Simulation summary

ordered HfSe₁.₇₅Te₀.₂₅ (space group P3m1, no. 156), neutral Se vacancy (V_Se) (site 7 of 7), 36-atom supercell; r2SCAN+D3(BJ); N(E) within ~0.4 eV of EF: 0.305 states/eV per atom
AlInLa (space group Pnma, no. 62); vdW-DF-cx (remark: doubtful: it includes the strain energy of another functional's geometry); formation energy per atom: -0.5 eV per atom
Ba2LuTaO6 (space group Fm-3m), Mo substituting for Ta, 1 in 4; r2SCAN; unit-cell parameter a: 8.371 Å; average of the 6 shortest interatomic distances from the doping site: 1.979 Å; ΔV/V (per-atom volumes): -0.482 %
Mg2In7 (space group P-31m); HSEsol (remark: doubtful); N(E) within ~0.2 eV of EF: 0.295 states/eV per atom
WC-type RuB, Zn atom occupying a Ru lattice site (Zn_Ru), Zn doping level: 5.56%; BEEF-vdW; N(E) within ~0.4 eV of EF: 0.344 states/eV per atom
ZrSc₃(112̄0) surface (space group P6̄m2, no. 187), 9.8 Å thick; TM (remark: doubtful: it includes the strain energy of another functional's geometry); surface energy σ: 1.6 J m⁻²
Zn₇Ir₅Sr (space group C2, no. 5), Au atom occupying a Zn lattice site (Au_Zn) (next to 5 Ir, 1 Sr and 4 Zn), 1/14 substitution; HSE06; N(E) within ~0.4 eV of EF: 0.386 states/eV per atom
LuCuAl (space group P-62m), (10-10) surface, 6.0 Å film; PBEsol; surface energy σ: 1.8 J m⁻²
TiAl3-type Pd3In (space group I4/mmm), Rh substituting for Pd (site 2 of 2), 1 in 24; r2SCAN; N(E) within ~0.4 eV of EF: 0.608 states/eV per atom
NiPtFe₃Mn₃ (space group P4mm, no. 99), vanadium atom occupying a Mn lattice site (next to 4 Fe, 4 Mn and 4 Ni), 1/12 substitution; PBEsol (remark: doubtful); N(E) within ~0.4 eV of EF: 1.233 states/eV per atom; spin polarisation near the Fermi level: -1.36 %; total spin moment ms of the cell: 23.16 μ_B; max. atomic spin moment ms: 2.061 μ_B
ScNi2P2 (space group I4/mmm); LDA; N(E) within ~0.4 eV of EF: 0.350 states/eV per atom
GaZnAsS(112̄0) surface (space group R3m, no. 160), 5.9 Å thick; HSE06; calculated band gap Eg: 1.9 eV
Hg₃SSe₂(100) surface (space group Cmc2₁, no. 36), 12.8 Å thick; HSE06; calculated band gap Eg: 1.2 eV
TiZrTe₃ (space group P1̄, no. 2), Se atom occupying a Te lattice site (Se_Te) (4-fold site), 1/18 substitution; AM05; N(E) within ~0.4 eV of EF: 0.716 states/eV per atom
MoTa₃S₇Se (space group R3m, no. 160), neutral Se-on-Ta antisite defect (Se_Ta) (site 3 of 3), 36-atom supercell; LDA; N(E) within ~0.4 eV of EF: 0.384 states/eV per atom
NiFe₃Mn(112̄0) surface (space group R3m, no. 160), 4.8 Å thick; HSE06; N(E) within ~0.2 eV of EF: 0.236 states/eV per atom; spin polarisation near the Fermi level: -3.74 %; max. atomic spin moment ms: 3.995 μ_B
Pd₃Au₄FeMn (space group Cm, no. 8); AM05; magnetization M: 0.9 μB/atom
ScYCS(112̄0) surface (space group R3m, no. 160), 8.9 Å thick; HSE06 (remark: doubtful: it includes the strain energy of another functional's geometry); surface energy σ: 1.8 J m⁻²
Ir₂Ca₃Si₄ (space group C2/m, no. 12), neutral Ir-on-Si antisite defect (Ir_Si) (next to 3 Ir), 27-atom supercell, elemental reference states; r2SCAN+SOC (remark: doubtful: it includes the strain energy of another functional's geometry); formation energy E_f: 1.9 eV
Cs2GeI4 (space group I4/mmm), (100) surface, 8.7 Å film; HSEsol; IP: 5.1 eV
W₃NbS₅Te₃ (space group P3m1, no. 156), neutral Te vacancy (V_Te) (site 3 of 3), 36-atom supercell; PBEsol+DMFT; maximum long-time d-shell magnetic moment in the paramagnetic phase: 0.153 μ_B; largest unscreened (instantaneous) d-shell local moment: 1.704 μ_B
ordered AuCuAl₀.₅In₁.₅Te₄ (space group C2, no. 5); PET-OMat-S (machine-learned potential); bulk elastic modulus: 44 GPa
Al₄CuCo₂ (space group I4/mmm, no. 139); r2SCAN+rVV10; calculated band gap Eg: 0.0 eV
Sc₂Te₃(010) surface (space group C2/m, no. 12), 12.2 Å thick; HSE06; calculated band gap Eg: 1.3 eV
Y₂SiS (space group I4₁/amd, no. 141); PBEsol; elastic constant C33: 200.5 GPa; elastic constant C44: 33.92 GPa; polycrystalline Poisson's ratio ν (Hill average): 0.238; longitudinal wave velocity of the polycrystalline aggregate: 5.854 km s⁻¹; S-wave velocity of the polycrystalline material: 3.434 km s⁻¹; ΘD (elastic): 403.1 K
PtCo₄Nb (space group F4̄3m, no. 216), neutral Pt-on-Co antisite defect (Pt_Co), 24-atom supercell; PBEsol; N(E) within ~0.4 eV of EF: 1.370 states/eV per atom; spin polarisation near the Fermi level: -52.05 %; total spin moment ms of the cell: 15.47 μ_B; max. atomic spin moment ms: 1.136 μ_B
ordered In₀.₂₅Ga₀.₇₅P₀.₂₅As₀.₇₅ (space group R3m, no. 160); HSE06; formation energy per atom: -0.4 eV per atom
CdZn5SeTe5 (space group P3m1), neutral O interstitial, 48-atom cell; SG4; calculated maximum bandgap in the neighbourhood of the Fermi energy: 0.937 eV; calculated energy gap between occupied and unoccupied states: 0.937 eV
Mg2Ag2In, (100) film, about 8 Å thick (on the ordered crystal's own axes), with Cu for the outermost Ag; r2SCAN; calculated band gap Eg: 0.0 eV
Ta₂CN(110) surface (space group Cmc2₁, no. 36), 12.4 Å thick; HSE03; N(E) within ~0.2 eV of EF: 0.370 states/eV per atom
Ge₂Si (space group P2₁, no. 4), neutral Si vacancy (V_Si) (site 1 of 2), 24-atom simulation cell, Si-rich chemical potentials; mBEEF (remark: doubtful: it includes the strain energy of another functional's geometry); formation energy E_f: 2.5 eV
Hg7ZnSe3Te5 (space group Cm), neutral Hg vacancy (site 4 of 7), 48-atom cell; r2SCAN; mean outward displacement of first-shell atoms from the defect site: -0.311 Å; maximum atomic displacement in the host lattice: 0.347 Å